Simulation summary

r²SCAN+D3(BJ)-ATM gives a neutral Li interstitial in RbLi2YCl6 (space group R-3) (40-atom cell) a net spin moment of the cell of 1 μB and a largest spin moment on one atom of 0.165 μB.

PBEsol predicts that a C dopant on a N site (C<sub>N</sub>) (site 1 of 8) in Al<sub>3</sub>Ga<sub>3</sub>In<sub>2</sub>N<sub>8</sub> (space group R3m, rhombohedral) (C doping level: 3.12%) (remark: doubtful) has a net spin moment of the cell of 0.375 μB and a largest spin moment on one atom of 0.127 μB.

r²SCAN+D3(BJ) gives a N dopant on an O site (N<sub>O</sub>) (next to 3 Ge) in TiGeO<sub>4</sub> (space group Pmmm, orthorhombic) (N doping level: 6.25%) a net spin moment of the cell of 1 μB and a largest spin moment on one atom of 0.743 μB.

r²SCAN+rVV10 gives the neutral La vacancy (V<sub>La</sub>) in RuLa<sub>2</sub>BaO<sub>6</sub> (space group R-3, rhombohedral) (40-atom host supercell) a net spin moment of the cell of 11 μB and a largest spin moment on one atom of 1.837 μB.